Computed values

formula	symmetry	case	theory	remark	result
clean aluminum (111) surface	-	ordered monolayer of the thiol C2H6S (R-SH → RS* + ½ H2, R = ethyl)	optB88-vdW on rev-vdW-DF2 geometries	this kind of calculation missed its lab check	packing density with the lowest energy per molecule (out of 3.63, 4.15 and 4.84) 3.63 molecules/nm²
beta-Si3N4	P63/m	interstitial Rh, charge 0, spin 1/2, about C1 symmetry, nucleus: Rh with 4 N at 2.38 to 2.58 Å and 2 Si at 2.52 to 2.72 Å, part of the defect and with the most spin	DFT-HSE06	transition-metal guests' couplings missed their lab check; the orbital term is left out, and may be large	isotropic ¹⁰³Rh hyperfine coupling a 85.2 MHz; axial ¹⁰³Rh hyperfine coupling b (A∥ = a + 2b) -21.5 MHz
bare monoclinic ZrO2(-111)	-	surface Zr atom (bonded to 6 O, and to N of the adsorbate; 1.1 Å below the adsorbate-free surface's top heavy atom) beside intact adsorbed NH3, coverage 0.75 per nm²	PBEsol ΔSCF on r²SCAN+rVV10 geometries	its lab check passed, but had no case like this; less sure for a transition metal in a compound	core-level Zr 3d5/2 binding-energy shift (relative to the substrate's own line) 0.16 eV
amorphous SiO2 with 4.1 nm⁻² Si-CH3	-	one impact of a neutral 25 eV Xe atom, 0° incidence, line of flight 0.98 Å from a H atom sitting 1.2 Å above the top and 1.54 Å from another H atom sitting 1.4 Å above the top, T_slab = 0 K, depths below the topmost host atom (negative above)	r²SCAN molecular dynamics	the total energy wasn't well conserved; one trajectory, not a mean; a learned potential made the glass	gain in potential energy (at 1.3 fs) -0.01 eV; gain in potential energy (at 11.8 fs) 0.19 eV; gain in potential energy (at 22.3 fs) 1.23 eV; gain in potential energy (at 34.3 fs) 3.86 eV; gain in potential energy (at 46.3 fs) 6.43 eV; gain in potential energy (at 61.3 fs) 8.32 eV
reaction Al(iPr-amd)(C2H5)* → Al(C2H5)* + iPr-amd* on Al/Cu-terminated η2-CuAl(001) (axes b < c < a)	-	iPr-amd: N,N'-diisopropylacetamidinate	RPBE//rev-vdW-DF2	a much lower path may exist	activation barrier from the adsorbed reactant 0.90 eV
Nb diffusion along the Σ3(112)[1-10] symmetric tilt GB in bcc Mo	-	-	DFT-r2SCAN	this method missed its lab check	activation energy including any defect formation (along [1-10]) 4.08 eV; activation energy including any defect formation (along [11-1]) 4.00 eV; activation energy in the easiest direction minus the bulk's -0.44 eV; activation energy in the easiest direction minus the bulk's, plus the segregation energy -0.41 eV
Ta(CH3O)3(NH3)* + CH3O* formation from Ta(CH3O)4(NH3)* on the (10-11) plane of ε-TaN with a terminating N layer	-	-	harmonic transition-state theory on RPBE//rev-vdW-DF2	the barrier may be too low, as DFT didn't follow the whole path	log10 of the forward rate constant in s⁻¹ (200 °C) 9.9; log10 of the forward rate constant in s⁻¹ (300 °C) 10.5; log10 of the forward rate constant in s⁻¹ (400 °C) 11.0; log10 of the backward rate constant in s⁻¹ (300 °C, per site at unit coverages) 7.6
monoclinic HfO2	P21/c	zirconium–lanthanum complex (Zr(Hf)–La(Hf)), net charge +1, spin quantum number 1, approx. C1 local symmetry	DFT-HSE06	-	net spin on all the Hf atoms -0.04 electrons; net spin on all the La atoms 0.04 electrons; net spin on all the O atoms 2.03 electrons; net spin on all the Zr atoms -0.03 electrons